formula	space group	system	theory	remark	result
cubic SrTiO3	-	phosphorus dopant on a titanium site (P_Ti), growth conditions chosen to minimise the dopant's formation energy, chemical potentials of -0.18 eV (P) and -2.47 eV (Ti) referenced to the elements	r2SCAN with HSE06 band edges	not checked against measurements	defect formation energy at the valence band maximum (q = +1) -0.20 eV; defect formation energy at mid-gap 1.46 eV
HfZrO4	P-1	Ga on Zr's site, an ordered alloy, in the growth that favours it most, with chemical potentials relative to the elements of -3.57 eV for Ga and -9.04 eV for Zr	r2SCAN with HSE06 band edges + a polaron self-interaction correction	not checked against measurements	defect formation energy at the valence band maximum (q = 0) 2.51 eV
InSb-I	-	interstitial tantalum (Ta_i), at the chemical-potential limit giving the lowest formation energy, Δμ(Ta) = -0.11 eV (elemental reference)	r2SCAN+rVV10 with HSE06 band edges	an unsure finite-size correction; a lower state may be missing; the defect may not keep this charge in a larger cell; not checked against measurements	defect formation energy at the valence band maximum (q = +4) 3.41 eV
polar orthorhombic HfO2	Pca21, no. 29	hydrogen dopant on an oxygen site (H_O), site 4a (4 Hf, 3 O neighbours, ⟨d⟩ = 2.33 Å), growth regime that favours it most, Δμ(H) = -0.71 eV, Δμ(O) = -5.56 eV	r2SCAN with HSE06 band edges	not checked against measurements	defect formation energy at the valence band maximum (q = +1) -3.45 eV; defect formation energy at the valence band maximum (q = 0) 1.54 eV; defect formation energy at the valence band maximum (q = -1) 6.34 eV; defect formation energy at mid-gap -0.40 eV
2H-MoS2	P63/mmc	In on Mo's site, in the growth that favours it most, with chemical potentials relative to the elements of -1.93 eV for In and -2.97 eV for Mo	r2SCAN+rVV10 with HSE06 band edges	not checked against measurements	defect formation energy at the valence band maximum (q = +1) 4.34 eV; defect formation energy at the valence band maximum (q = -2) 5.58 eV; defect formation energy at the valence band maximum (q = -3) 7.12 eV
As2Se3	C2/m, no. 12	interstitial titanium (Ti_i), at the chemical-potential limit giving the lowest formation energy, Δμ(Ti) = -3.52 eV (elemental reference)	r2SCAN+rVV10 with HSE06 band edges	a lower state may be missing; the guest may have taken a host atom's site; not checked against measurements	defect formation energy at the valence band maximum (q = +4) 0.21 eV; defect formation energy at the valence band maximum (q = +3) 0.57 eV; defect formation energy at the valence band maximum (q = +2) 0.95 eV
Dy2O3	Ia-3, no. 206	sulfur dopant on an oxygen site (S_O), chemical potentials referenced to the elemental phases	HSE	an unsure finite-size correction; the guest's 4f shell is frozen; not checked against measurements	defect formation energy at the valence band maximum (q = +6) -3.35 eV
CuAu-ordered GaAlAs2	-	interstitial silver (Ag_i), ordered alloy, under the most favorable growth conditions for the defect, Δμ_Ag = 0 eV relative to the elemental phase	r2SCAN with HSE06 band edges	a lower state may be missing; the guest may have taken a host atom's site; not checked against measurements	defect formation energy at the valence band maximum (q = -1) 4.17 eV